## monoclinic BaPdIn(001) (space group No. 12), slab thickness = 11.4 Å
HSE results
workfunction: 2.2 eV

## HfAgCuIn, (110) thin film, film thickness ~14 Å
r²SCAN results
workfunction: 4.4 eV